Relaxed structures from a DFT study of Zr on Al's site next to a vacancy of Al in AlN (P63mc)

They can include metastable forms, forms that only their symmetry keeps from distorting, and reference structures, such as a clean host or a free molecule. Many lattices were held, and may come from another functional. Learned potentials proposed many of the starting structures, and made any amorphous part.

A supercell with the defect (78 Al, 80 N and 1 Zr atoms, net moment 2 μB), relaxed in HSE06:
159
Lattice="-12.4285 0 0 6.2142 -5.3817 9.9579 -1.5536 13.4542 0" pbc="T T T"
Al -12.44 1.802 0.004
Al -9.356 1.867 0.009
Al -10.891 4.505 0.003
Al -4.645 4.498 0.009
Al -1.56 4.478 0.009
Al -12.453 7.144 0.025
Al -9.324 7.169 0.006
Al -6.195 7.152 0.012
Al -3.103 7.17 0.014
Al -10.93 9.795 0.024
Al -7.727 9.802 0.011
Al -4.648 9.855 0.01
Al -1.568 9.855 0.032
Al -12.509 12.547 0.024
Al -3.122 12.562 0.017
N -10.911 -0.883 1.924
N -7.766 -0.895 1.852
N -4.659 -0.899 1.892
N -1.564 -0.892 1.911
N -9.329 1.805 1.899
N -6.213 1.799 1.885
N -3.111 1.79 1.891
N -0.008 1.8 1.901
N -10.878 4.486 1.901
N -7.77 4.482 1.891
N -4.656 4.491 1.915
N -1.555 4.487 1.91
N -9.32 7.167 1.901
N -6.203 7.166 1.917
N -3.104 7.174 1.915
N -0.013 7.158 1.924
N -10.882 9.824 1.925
N -7.765 9.855 1.9
N -4.653 9.862 1.913
N -1.562 9.861 1.929
Al -10.885 11.653 2.429
Al -10.883 0.904 2.494
Al -7.77 0.892 2.462
Al -4.665 0.897 2.481
Al -1.558 0.901 2.494
Al -9.322 3.594 2.494
Al -6.218 3.589 2.479
Al -3.104 3.58 2.484
Al 0 3.591 2.492
Al -10.875 6.276 2.496
Al -7.768 6.272 2.483
Al -4.644 6.283 2.521
Al -1.567 6.276 2.531
Al -9.32 8.96 2.498
Al -6.209 8.969 2.489
Al -3.109 8.956 2.531
Al -0.008 8.956 2.51
Al -7.776 11.662 2.466
Al -4.664 11.661 2.494
Al -1.568 11.662 2.507
N -9.321 -1.795 4.357
N -6.215 -1.792 4.373
N -3.11 -1.783 4.39
N -0.005 -1.786 4.396
N -7.768 0.897 4.369
N -4.663 0.904 4.383
N -1.553 0.903 4.392
N 1.556 0.905 4.39
N -9.317 3.59 4.392
N -6.221 3.587 4.373
N -3.101 3.582 4.376
N 0.008 3.586 4.389
N -7.765 6.271 4.376
N -4.644 6.285 4.44
N -1.564 6.279 4.438
N 1.564 6.275 4.389
N -9.312 8.965 4.397
N -6.212 8.976 4.378
N -3.11 8.959 4.437
N 0.001 8.968 4.401
Al -4.66 4.48 4.936
Al -6.211 7.177 4.938
Al -7.774 -0.899 4.955
Al -4.668 -0.89 4.971
Al -1.554 -0.891 4.981
Al 1.562 -0.896 4.962
Al -9.317 1.794 4.971
Al -6.22 1.794 4.968
Al -3.108 1.795 4.98
Al 0.004 1.793 4.98
Al -7.764 4.484 4.978
Al -1.549 4.471 4.972
Al 1.559 4.484 4.981
Al -9.311 7.171 4.979
Al 0.014 7.176 4.978
Al -7.763 9.871 4.975
Al -4.668 9.878 4.972
Al -1.545 9.876 4.98
Al 1.559 9.871 4.968
Al -3.109 7.174 5.145
N -4.666 4.216 6.808
N -6.432 7.304 6.81
N -6.211 -3.569 6.879
N 3.12 -3.584 6.874
N -3.116 -3.548 6.863
N 0.045 -3.527 6.866
N -7.771 -0.898 6.863
N -4.668 -0.881 6.873
N -1.549 -0.886 6.882
N 1.574 -0.882 6.866
N -6.228 1.781 6.871
N -3.1 1.787 6.884
N 0.011 1.787 6.879
N 3.114 1.794 6.874
N -7.77 4.478 6.884
N -1.527 4.456 6.865
N 1.565 4.479 6.883
N -9.308 7.174 6.878
N 0.072 7.181 6.864
N -2.954 7.267 7.028
Al -1.464 6.257 7.401
Al -3.079 9.064 7.401
Al -6.219 -1.778 7.464
Al -3.111 -1.762 7.463
Al 0.022 -1.758 7.464
Al 3.111 -1.794 7.462
Al -7.776 0.884 7.467
Al -4.666 0.908 7.469
Al -1.542 0.9 7.472
Al 1.567 0.898 7.466
Al -6.27 3.553 7.512
Al -3.051 3.573 7.499
Al 0.023 3.573 7.474
Al 3.106 3.576 7.476
Al -7.801 6.242 7.514
Al 1.581 6.272 7.474
Al -6.199 9.03 7.496
Al 0.008 8.973 7.45
Al 3.116 8.971 7.462
N -1.576 -4.276 9.31
N -1.394 6.157 9.309
N -4.661 -4.479 9.384
N 1.542 -4.492 9.359
N 4.659 -4.486 9.367
N -6.22 -1.788 9.369
N 3.106 -1.799 9.369
N -3.129 -1.742 9.362
N 0.019 -1.749 9.367
N -4.672 0.91 9.372
N -1.549 0.908 9.373
N 1.569 0.895 9.369
N 4.649 0.878 9.369
N -6.262 3.534 9.391
N 0.032 3.547 9.375
N -3.106 3.589 9.384
N 3.109 3.575 9.375
N -7.823 6.261 9.39
N 1.578 6.266 9.372
N -4.873 6.153 9.493
Zr -3.193 7.129 9.586
Al 3.103 -3.592 9.949
Al 0.019 -3.534 9.947
Al -1.555 -0.886 9.951
Al 0.043 7.165 9.954
